Simulation summary

1. cubic Ag3Se4V (P-43m), Se_i^0 defect, 32-atom cell, from the pure elements: DFT-LDA (remark: doubtful: it includes the strain energy of another functional's geometry) formation enthalpy 1.3 eV
2. RaCdSbF (P4/nmm), Sn substituting for Sb, 1 in 8: PET-MAD-S 1.6 (machine-learned potential) energy of substitution 0.7 eV
3. orthorhombic N2OTaY (Pmc21), (1 1 0) face, 9.0 Å film: HSE06 hybrid DFT electron affinity χ 2.2 eV
4. Sr3Fe2SnO9 (P-3m1): DFT (PBEsol) D(E) averaged from about 0.4 eV below to about 0.4 eV above EF 0.251 states/eV per atom, spin polarization near EF -19.94 %, Hill-averaged shear modulus GH 84.60 GPa, E_VRH 208.3 GPa, C11 244.4 GPa, C12 74.77 GPa